Q: What does SCAN+rVV10 give for MgCd3S2Te2 (Cm, monoclinic)?
A: The calculated direct gap E_g,dir is 1.155 eV.

Q: What does hybrid DFT (HSE06) give for a (010)-oriented surface of In2Au2Sn (P21/m, monoclinic) (7.1 Å thick)?
A: The DOS near E_F (about ±0.2 eV) is 0.473 states/eV per atom.

Task: estimate the DFT (PBEsol) result for CaGa3Al (I4mm, tetragonal) (remark: without LO-TO splitting).
Answer: maximum zone-center phonon frequency (no LO-TO splitting) 355 1/cm

Q: What does SG4 give for the (110) surface of Ag2PbBr4 (C2/m) (4.2 Å film)?
A: The conduction band minimum below the vacuum level is 4.42 eV.

Task: estimate the DFT (r2SCAN) result for the (001) surface of Ti2MoC3 (Pnma) (9.1 Å film).
Answer: work function 4.14 eV

Task: estimate the hybrid DFT (HSE06) result for MgHg2S3 (Imm2, orthorhombic).
Answer: formation enthalpy -0.69 eV/atom

Q: What does HLE16 give for Pb substituting for Ag in NaAgV2O4F4 (P2/c) (1 in 4)?
A: The net magnetic moment of the simulation cell (spin only) is 0.999 Bohr magnetons and the maximum atom-resolved spin moment is 0.805 Bohr magnetons.

Q: What does DFT (r2SCAN) give for a sulfur atom occupying an oxygen lattice site (S(O)) in Ba2FeNbO6 (Fm-3m, cubic) (substituted fraction x = 1/24) (remark: not the ground state)?
A: The calculated largest E_g near the Fermi energy is 0.828 eV and the calculated gap between the highest occupied and lowest unoccupied levels is 0.828 eV.